formula & symmetry & case & theory & remark & result \\
\hline
one Ar atom on free-standing monolayer h-BN with a ten-atom hole (two fused rings) whose 8 rim atoms each carry one H & - & the relaxed defect's two sides differ, and one is called the upper, in its physisorption well on the upper side & r2SCAN+rVV10 & - & net spin magnetic moment μs 0.00 μ_B \\
AlHF* dissociation to AlF* + H* at the (0001) surface of ruthenium & - & - & RPBE//rev-vdW-DF2 & - & barrier height from the adsorbed reactant to the transition state 0.05 eV \\
clean m-ZrO₂(-111) & - & surface Zr atom (bonded to 6 O, and to S of the adsorbate; 1.1 Å below the adsorbate-free surface's top heavy atom) beside intact adsorbed EtSH, surface coverage 0.75 nm⁻² & PBEsol ΔSCF on r2SCAN+rVV10 geometries & its lab check passed, but had no case like this; its calibration, in a metal, may not carry over; less sure for a transition metal in a compound & binding energy Eb of the zirconium 3d5/2 level with respect to the vacuum level of the surface without adsorbates (calibrated to one measured line) 186.49 eV \\
glassy GeSe₂ & - & reaction Se-Se + HF → Se-F + H-Se of one molecule with one Se-Se bond, at one 2.36 Å bond picked as typical, with the attacked Se bonded to 1 Se and 1 Ge, and the leaving Se to 1 Ge and 1 Se at an angle of 98° to the bond & rev-vdW-DF2 on r2SCAN+rVV10 geometries & barely checked against measurements; a learned potential made the glass; probably about 0.2 eV too low, to judge by coupled cluster on molecules; the attacked bond doesn't fully break; a higher saddle may lie on the way & relative TS energy ΔETS (w.r.t. the gas-phase reactant and guest-free glass) 1.71 eV; energy barrier relative to the most stable pre-reaction complex at the bond 2.06 eV \\
clean NiAl(110) slab & - & surface Al atom (bonded to 6 Ni and 3 Al, and to C of the adsorbate; 0.1 Å below the adsorbate-free surface's top heavy atom) beside reacted hexafluorobutadiene (split into 2 × F (on Al) and C4F4 (on Al and Ni)), surface coverage 1.08 nm⁻² & PBEsol ΔSCF on r2SCAN+rVV10 geometries & its lab check passed, but had no case like this; other products may be lower & Al 2p3/2 CLS relative to the substrate component 0.25 eV \\
elemental silicon & - & v_Si–Fᵢ, lowest-energy structure taken separately for each charge & DD-r2SCAN & - & defect relaxation volume in charge state +1 at EF = E_VBM 1.7 Å^3; relaxation volume in charge state +1 with the Fermi level at the conduction band minimum -1.0 Å^3; lower bound over defect orientations of the formation energy change per unit tensile biaxial strain in the (001) plane, charge +1, Fermi level at VBM -13 meV/%; max. slope of formation energy vs. (001) biaxial tensile strain across orientational variants of the defect, q = +1, EF = VBM -13 meV/%; strain derivative of the defect formation energy for uniaxial stress along [110] (tensile strain positive), charge state +1, EF at the VBM, minimum over defect orientations -45 meV/%; upper limit over orientations of the formation energy vs. tensile strain slope, uniaxial stress along [110], charge +1, Fermi energy at the valence band edge 33 meV/% \\
substitution of F⁻ for H₂O in [MnF(H₂O)₅]⁺ to form [MnF₂(H₂O)₄] in aqueous solution & - & - & r2SCAN-D4/SMD//B3LYP-D4 with no outer waters & the same calculation in ωB97M-V/SMD missed its lab check; the method's mean absolute error on like measurements is 8.8 log units & log stability constant (log₁₀ K) at 25 °C 11.8 \\
Mo(CH₂CHCHCH₂)(CH₂CHCHCH)* fragmentation step giving Mo(CH₂CHCHCH₂)* + CH₂CHCHCH* on an Mo(110) slab & - & - & rev-vdW-DF2 & this method puts whole depositions too far uphill & ΔE_rxn (species adsorbed separately) -0.14 eV \\
freestanding (-101)-oriented monoclinic HfO₂ (P21/c) thin film with a thickness of 8 cation layers & - & uncapped, biaxial strain: -3% & LDA on r2SCAN+rVV10 geometries & not checked against measurements & E_surf (mean of both faces, relative to the equally strained crystal) 1.71 J/m²; energy relative to the unstrained bulk monoclinic (P21/c) phase 469.1 meV per cation; total energy of the uncleaved crystal at matching strain relative to that of undeformed monoclinic bulk (space group P21/c) 34.8 meV per cation; absolute value of the vacuum-level discontinuity across the film 0.00 eV \\
Ni₂Al₃ & P-3m1 & point defect Oᵢ, most stable site, O next to 4 Al, host Ni displaced off the lattice sites, O taken from H2O with release of H2 & r2SCAN+rVV10 on rescaled r2SCAN geometries & not checked against measurements & solution energy without ZPE correction -0.21 eV; solution energy including r2SCAN zero-point energy -0.45 eV \\
amorphous InGaZnO4 & - & O atom (bonded to 1 In, 1 Ga and 2 Zn; 3.04 Å from the defect) at an O vacancy holding one H (charge -1; as H on metal; the missing O was bonded to 1 In, 1 Ga and 1 Zn; nearest metals In at 1.9 Å, Ga at 2.1 Å, Zn at 2.1 Å, Ga at 2.8 Å and Ga at 3.2 Å) & DFT-r2SCAN & not checked against measurements; a learned potential made the glass; it may ionize in a larger cell; metals trap two of the electrons, and in HSE06 such forms are almost never as stable as charge +1; without the cell's charged background, about 0.2 eV higher per unit of positive charge; with the core hole its sign may differ & initial-state O 1s core-level binding energy shift relative to the O average in the defect-free film 0.15 eV; initial-state oxygen 1s core-electron binding energy minus that of the same atom without the defect 0.03 eV \\
fluorine substituting for oxygen in amorphous indium gallium zinc oxide (In:Ga:Zn = 2:1:2) & - & at an O position whose bonds measured 1.78 and 1.91 Å to Ga and 2.15 Å to In before the defect was introduced & HISS & a learned potential made the glass; not checked against measurements; one site in one model & transition level ε(+/-) measured down from the CBM -0.94 eV \\